We ran r2SCAN+rVV10 on the reaction Si-CH3 + H2S → Si-SH + CH4 of one molecule with one Si-CH3 bond in a-SiCN:H with 39 at.% H (modeled as Si36N22C28H54) (for cleavage of one typical 1.87 Å bond between the attacked Si center with 1 H and 3 C ligands and a leaving C connected to 3 H and 1 Si at 105, 113 and 114 degrees to that bond) (remark: not checked against measurements; the glass is a bond-switching model) and found that its energy of the unreacted molecule adjacent to the bond vs. the isolated molecule and guest-free glass is -0.32 eV.